First-principles data

pair of neutral B and Zn atoms in vacuum, different orbitals for different spins, lowest state found / scalar-relativistic r2SCAN / net number of unpaired spins at a separation of 0.1 Å 1 / net number of unpaired spins at a separation of 0.125 Å 1 / net number of unpaired spins at a separation of 0.15 Å 1 / net number of unpaired spins at a separation of 0.2 Å 1 / net number of unpaired spins at a separation of 0.25 Å 1 / net number of unpaired spins at a separation of 0.3 Å 1
NH₂ adsorbed on α-cristobalite SiO₂(101) with 2.4 × 10¹⁴ OSiMe3 and 2.4 × 10¹⁴ OH per cm², coverage 0.61 per nm², reacted: its N on 1 Si, CH3 came loose from the slab, and in the surface 1 Si-C bond opened / r2SCAN+rVV10 (remark: not checked against measurements; one of several forms of this termination; other products may be lower) / reactive chemisorption energy, gas-phase reference (negative = exothermic) -0.93 eV
an interstitial H2 molecule in amorphous Ga-Zn oxide (Ga:Zn = 1:5), mean over sites beside voids / r2SCAN + transition-state theory (remark: a learned potential made the glass; not checked against measurements) / log10 hop frequency per second over the lowest barrier taking H₂ to one H bonded to a metal plus a hydroxyl, charge 0, 100 °C 5.6 / log10 hop frequency per second over the lowest barrier taking H₂ to one H bonded to a metal plus a hydroxyl, charge 0, 250 °C 7.4 / log10 hop frequency per second over the lowest barrier taking H₂ to one H bonded to a metal plus a hydroxyl, charge 0, 400 °C 8.4
SiFCH₃ adsorbed on δ-Ni₂Si(100) (b < a < c setting) with Ni termination / rev-vdW-DF2 / r(Si–F) within the adsorbate 1.63 Å